Computed values

## CsPO<sub>2</sub>S (P-1, #2), element: S, hole: whole
r2SCAN, with a whole hole results
first inflection point of the S K-edge with a full core hole: 2471.9 eV
position of the lowest-energy peak in the sulfur K-edge X-ray absorption spectrum calculated with a full 1s core hole: 2472.4 eV
full-core-hole (FCH) S 1s photoabsorption cross section at the lowest-energy peak: 0.195 Mb
position of the sulfur K-edge absorption maximum in the full core-hole (FCH) approximation: 2472.4 eV

## CuAlSeS (I212121), element: S, hole: whole
r2SCAN, with a whole hole results
first inflection point of the S K-edge with a full core hole: 2472.7 eV
position of the lowest-energy peak in the sulfur K-edge X-ray absorption spectrum calculated with a full 1s core hole: 2473.4 eV
full-core-hole (FCH) S 1s photoabsorption cross section at the lowest-energy peak: 0.161 Mb
position of the sulfur K-edge absorption maximum in the full core-hole (FCH) approximation: 2473.4 eV

## BaS2 (C2/c), element: S, hole: whole
r2SCAN, with a whole hole results
first inflection point of the S K-edge with a full core hole: 2469.8 eV
position of the lowest-energy peak in the sulfur K-edge X-ray absorption spectrum calculated with a full 1s core hole: 2470.3 eV
full-core-hole (FCH) S 1s photoabsorption cross section at the lowest-energy peak: 0.188 Mb
position of the sulfur K-edge absorption maximum in the full core-hole (FCH) approximation: 2470.3 eV

## Cu2MgSiS4 (Pmn21), element: S, hole: whole
r2SCAN, with a whole hole results
first inflection point of the S K-edge with a full core hole: 2471.9 eV
position of the lowest-energy peak in the sulfur K-edge X-ray absorption spectrum calculated with a full 1s core hole: 2475.4 eV
full-core-hole (FCH) S 1s photoabsorption cross section at the lowest-energy peak: 0.148 Mb
position of the sulfur K-edge absorption maximum in the full core-hole (FCH) approximation: 2475.4 eV

## DyK<sub>3</sub>As<sub>2</sub>S<sub>8</sub> (C2/c, #15), element: S, hole: whole
r2SCAN, with a whole hole results
first inflection point of the S K-edge with a full core hole: 2469.8 eV
position of the lowest-energy peak in the sulfur K-edge X-ray absorption spectrum calculated with a full 1s core hole: 2470.3 eV
full-core-hole (FCH) S 1s photoabsorption cross section at the lowest-energy peak: 0.134 Mb
position of the sulfur K-edge absorption maximum in the full core-hole (FCH) approximation: 2470.3 eV